Calculated properties

Q: What does r2SCAN give for tetragonal Nb$_3$Ti (P4/mmm, No. 123)?
A: The interband ε2 (3 eV) is 18 and the interband ε2 (5 eV) is 14.

Task: estimate the r2SCAN result for rhombohedral AgBa$_3$Pd$_8$ (R3m, No. 160).
Answer: interband ε2 (3 eV) 12 and interband ε2 (5 eV) 6.5

Q: What does r2SCAN give for rhombohedral Li$_2$PPd$_3$ (R$\bar{3}$m, No. 166)?
A: The interband ε2 (3 eV) is 11 and the interband ε2 (5 eV) is 5.1.

Q: What does r2SCAN give for tetragonal Ag$_5$In$_2$Sn (I4/mmm, No. 139)?
A: The interband ε2 (3 eV) is 6.9 and the interband ε2 (5 eV) is 2.8.

Task: estimate the r2SCAN result for YCu8Ga4 (I4/mmm).
Answer: interband ε2 (3 eV) 11 and interband ε2 (5 eV) 7.3

Task: estimate the r2SCAN result for tetragonal Ga$_2$Mn$_5$Si (I4/mmm, No. 139).
Answer: interband ε2 (3 eV) 14 and interband ε2 (5 eV) 12

Task: estimate the r2SCAN result for tetragonal Ca$_2$NPtRu (P4/mmm, No. 123).
Answer: interband ε2 (3 eV) 5.7 and interband ε2 (5 eV) 4.4

Task: estimate the r2SCAN result for tetragonal AuBa$_2$Ga$_3$Pd$_4$ (P$\bar{4}$m2, No. 115).
Answer: interband ε2 (0.5 eV) 58, interband ε2 (0.75 eV) 49, interband ε2 (1 eV) 33, interband ε2 (1.25 eV) 21, interband ε2 (1.5 eV) 19 and interband ε2 (2 eV) 13

Task: estimate the r2SCAN result for tetragonal Mg$_3$Rh$_4$Zr (P4/mmm, No. 123).
Answer: interband ε2 (0.5 eV) 36, interband ε2 (0.75 eV) 48, interband ε2 (1 eV) 27, interband ε2 (1.25 eV) 20, interband ε2 (1.5 eV) 23 and interband ε2 (2 eV) 20

Task: estimate the r2SCAN result for hexagonal Ru$_3$Ta (P6$_3$/mmc, No. 194).
Answer: interband ε2 (0.5 eV) 92, interband ε2 (0.75 eV) 68, interband ε2 (1 eV) 52, interband ε2 (1.25 eV) 45, interband ε2 (1.5 eV) 44 and interband ε2 (2 eV) 36

Q: What does r2SCAN give for orthorhombic Al$_3$Ni$_2$Sr (Cmcm, No. 63)?
A: The interband ε2 (3 eV) is 14 and the interband ε2 (5 eV) is 6.7.

Task: estimate the r2SCAN result for orthorhombic AlCuPdPt (Pmmm, No. 47).
Answer: interband ε2 (0.5 eV) 21, interband ε2 (0.75 eV) 37, interband ε2 (1 eV) 55, interband ε2 (1.25 eV) 42, interband ε2 (1.5 eV) 31 and interband ε2 (2 eV) 22

Q: What does r2SCAN give for Ta3MoMn2 (P4/mmm)?
A: The interband ε2 (0.5 eV) is 18, the interband ε2 (0.75 eV) is 30, the interband ε2 (1 eV) is 29, the interband ε2 (1.25 eV) is 26, the interband ε2 (1.5 eV) is 29 and the interband ε2 (2 eV) is 33.

Task: estimate the r2SCAN result for cubic CdDyNi$_4$ (F$\bar{4}$3m, No. 216).
Answer: interband ε2 (3 eV) 9.7 and interband ε2 (5 eV) 7.8

Task: estimate the r2SCAN result for monoclinic Mg$_3$Pt$_2$Sr (C2/m, No. 12).
Answer: interband ε2 (3 eV) 7.5 and interband ε2 (5 eV) 3.3

Q: What does r2SCAN give for orthorhombic Pd$_3$S (Cmcm, No. 63)?
A: The interband ε2 (3 eV) is 11 and the interband ε2 (5 eV) is 5.9.

Task: estimate the r2SCAN result for hexagonal GaInN$_2$Ti$_4$ (P$\bar{6}$m2, No. 187).
Answer: interband ε2 (0.5 eV) 40, interband ε2 (0.75 eV) 33, interband ε2 (1 eV) 31, interband ε2 (1.25 eV) 25, interband ε2 (1.5 eV) 23 and interband ε2 (2 eV) 24

Q: What does r2SCAN give for Sc4Zr5 (I4/mmm)?
A: The interband ε2 (3 eV) is 13 and the interband ε2 (5 eV) is 6.0.

Q: What does r2SCAN give for AgAu2 (Immm)?
A: The interband ε2 (0.5 eV) is 30, the interband ε2 (0.75 eV) is 22, the interband ε2 (1 eV) is 17, the interband ε2 (1.25 eV) is 6.5, the interband ε2 (1.5 eV) is 3.5 and the interband ε2 (2 eV) is 1.4.

Q: What does r2SCAN give for Sc2RhPd5 (Pbam)?
A: The interband ε2 (3 eV) is 14 and the interband ε2 (5 eV) is 7.5.

Q: What does r2SCAN give for monoclinic CuNi$_2$Sc$_2$ (C2/c, No. 15)?
A: The interband ε2 (3 eV) is 13 and the interband ε2 (5 eV) is 7.7.

Task: estimate the r2SCAN+rVV10 result for monoclinic Bi$_5$Sc$_6$Te (C2/m, No. 12).
Answer: interband ε2 (0.5 eV) 4.7, interband ε2 (0.75 eV) 9.0, interband ε2 (1 eV) 12, interband ε2 (1.25 eV) 12, interband ε2 (1.5 eV) 13 and interband ε2 (2 eV) 16

Task: estimate the r2SCAN result for hexagonal SnTi$_2$ (P6$_3$/mmc, No. 194).
Answer: interband ε2 (0.5 eV) 80, interband ε2 (0.75 eV) 46, interband ε2 (1 eV) 36, interband ε2 (1.25 eV) 33, interband ε2 (1.5 eV) 24 and interband ε2 (2 eV) 22

Q: What does r2SCAN give for hexagonal Mg$_3$Sc (P6$_3$/mmc, No. 194)?
A: The interband ε2 (0.5 eV) is 67, the interband ε2 (0.75 eV) is 50, the interband ε2 (1 eV) is 31, the interband ε2 (1.25 eV) is 26, the interband ε2 (1.5 eV) is 26 and the interband ε2 (2 eV) is 14.

Q: What does r2SCAN give for tetragonal TaTi$_2$Zn$_3$ (P4/mmm, No. 123)?
A: The interband ε2 (0.5 eV) is 37, the interband ε2 (0.75 eV) is 25, the interband ε2 (1 eV) is 23, the interband ε2 (1.25 eV) is 24, the interband ε2 (1.5 eV) is 23 and the interband ε2 (2 eV) is 18.

Task: estimate the r2SCAN result for tetragonal RhRuSi$_2$Y (I$\bar{4}$m2, No. 119).
Answer: interband ε2 (0.5 eV) 15, interband ε2 (0.75 eV) 27, interband ε2 (1 eV) 23, interband ε2 (1.25 eV) 12, interband ε2 (1.5 eV) 15 and interband ε2 (2 eV) 18

Q: What does r2SCAN give for hexagonal Au$_3$Sr$_7$ (P6$_3$mc, No. 186)?
A: The interband ε2 (0.5 eV) is 56, the interband ε2 (0.75 eV) is 42, the interband ε2 (1 eV) is 33, the interband ε2 (1.25 eV) is 25, the interband ε2 (1.5 eV) is 17 and the interband ε2 (2 eV) is 9.3.

Q: What does r2SCAN give for tetragonal Ir$_3$PtSc$_2$Si$_4$ (P$\bar{4}$m2, No. 115)?
A: The interband ε2 (3 eV) is 13 and the interband ε2 (5 eV) is 8.6.

Task: estimate the r2SCAN+rVV10 result for SrSb5 (C2/m).
Answer: interband ε2 (0.5 eV) 79, interband ε2 (0.75 eV) 74, interband ε2 (1 eV) 51, interband ε2 (1.25 eV) 40, interband ε2 (1.5 eV) 28 and interband ε2 (2 eV) 24

Q: What does r2SCAN give for Ni2RhIr2 (P-3m1)?
A: The interband ε2 (3 eV) is 16 and the interband ε2 (5 eV) is 5.5.

Task: estimate the r2SCAN result for tetragonal Al$_4$Au$_4$Ba (P4$_2$/nmc, No. 137).
Answer: interband ε2 (0.5 eV) 93, interband ε2 (0.75 eV) 49, interband ε2 (1 eV) 37, interband ε2 (1.25 eV) 31, interband ε2 (1.5 eV) 24 and interband ε2 (2 eV) 17

Q: What does r2SCAN give for orthorhombic Ni$_2$ScZr$_3$ (Pmc2$_1$, No. 26)?
A: The interband ε2 (3 eV) is 17 and the interband ε2 (5 eV) is 7.8.